First-principles data

LaAlTe2 (No. 6) | r2SCAN+rVV10 | frequency of the highest phonon mode 298 cm⁻¹ | highest LO phonon frequency at Γ 292 cm⁻¹ | first moment of the normalized phonon density of states 132 cm⁻¹ | Debye temperature Θ_D based on the mean phonon frequency ⟨ω⟩ 252 K | maximum phonon gap 28 cm⁻¹ | zero-point energy 24.5 meV per atom
CuIn5Se8 (No. 111) | r2SCAN+rVV10 | frequency of the highest phonon mode 239 cm⁻¹ | highest LO phonon frequency at Γ 236 cm⁻¹ | first moment of the normalized phonon density of states 134 cm⁻¹ | Debye temperature Θ_D based on the mean phonon frequency ⟨ω⟩ 258 K | maximum phonon gap 18 cm⁻¹ | zero-point energy 25.0 meV per atom
AgZn2WO6 (No. 1) | DFT (r2SCAN) | frequency of the highest phonon mode 887 cm⁻¹ | highest LO phonon frequency at Γ 880 cm⁻¹ | first moment of the normalized phonon density of states 331 cm⁻¹ | Debye temperature Θ_D based on the mean phonon frequency ⟨ω⟩ 635 K | maximum phonon gap 84 cm⁻¹ | zero-point energy 61.6 meV per atom
Ho2CuGe4O12 (No. 2) | DFT (r2SCAN) | frequency of the highest phonon mode 906 cm⁻¹ | highest LO phonon frequency at Γ 901 cm⁻¹ | first moment of the normalized phonon density of states 386 cm⁻¹ | Debye temperature Θ_D based on the mean phonon frequency ⟨ω⟩ 741 K | maximum phonon gap 156 cm⁻¹ | zero-point energy 71.8 meV per atom
ordered Mg0.75Zn0.25O (No. 47) | DFT (r2SCAN) | frequency of the highest phonon mode 687 cm⁻¹ | highest LO phonon frequency at Γ 687 cm⁻¹ | first moment of the normalized phonon density of states 367 cm⁻¹ | Debye temperature Θ_D based on the mean phonon frequency ⟨ω⟩ 705 K | maximum phonon gap 0 cm⁻¹ | zero-point energy 68.3 meV per atom
ZnNbF6 (P312) | DFT (r2SCAN) | frequency of the highest phonon mode 660 cm⁻¹ | first moment of the normalized phonon density of states 268 cm⁻¹ | Debye temperature Θ_D based on the mean phonon frequency ⟨ω⟩ 515 K | maximum phonon gap 22 cm⁻¹ | zero-point energy 49.9 meV per atom | specific heat at constant volume at 298 K 0.621 J g⁻¹ K⁻¹
TlBS3 (P21/c) | DFT (r2SCAN) | frequency of the highest phonon mode 750 cm⁻¹ | highest LO phonon frequency at Γ 749 cm⁻¹ | first moment of the normalized phonon density of states 289 cm⁻¹ | Debye temperature Θ_D based on the mean phonon frequency ⟨ω⟩ 554 K | maximum phonon gap 99 cm⁻¹ | zero-point energy 53.7 meV per atom
Sr2BN2F (No. 62) | DFT (r2SCAN) | frequency of the highest phonon mode 1786 cm⁻¹ | first moment of the normalized phonon density of states 378 cm⁻¹ | Debye temperature Θ_D based on the mean phonon frequency ⟨ω⟩ 725 K | maximum phonon gap 638 cm⁻¹ | zero-point energy 70.3 meV per atom | specific heat at constant volume at 298 K 0.500 J g⁻¹ K⁻¹
Pu2Pd2In (P4/mbm) | DFT (r2SCAN) | frequency of the highest phonon mode 157 cm⁻¹ | first moment of the normalized phonon density of states 86 cm⁻¹ | Debye temperature Θ_D based on the mean phonon frequency ⟨ω⟩ 165 K | maximum phonon gap 21 cm⁻¹ | zero-point energy 16.0 meV per atom | specific heat at constant volume at 298 K 0.150 J g⁻¹ K⁻¹
NiWO4 (C2/m) | r2SCAN+U | frequency of the highest phonon mode 1049 cm⁻¹ | highest LO phonon frequency at Γ 1040 cm⁻¹ | first moment of the normalized phonon density of states 391 cm⁻¹ | Debye temperature Θ_D based on the mean phonon frequency ⟨ω⟩ 750 K | maximum phonon gap 125 cm⁻¹ | zero-point energy 72.7 meV per atom
Y2ZnSe4 (No. 227) | r2SCAN+rVV10 | frequency of the highest phonon mode 252 cm⁻¹ | highest LO phonon frequency at Γ 252 cm⁻¹ | first moment of the normalized phonon density of states 140 cm⁻¹ | Debye temperature Θ_D based on the mean phonon frequency ⟨ω⟩ 268 K | maximum phonon gap 0 cm⁻¹ | zero-point energy 26.0 meV per atom
ZrMnP (Pnma) | DFT (r2SCAN) | frequency of the highest phonon mode 391 cm⁻¹ | first moment of the normalized phonon density of states 241 cm⁻¹ | Debye temperature Θ_D based on the mean phonon frequency ⟨ω⟩ 463 K | maximum phonon gap 36 cm⁻¹ | zero-point energy 44.9 meV per atom | specific heat at constant volume at 298 K 0.374 J g⁻¹ K⁻¹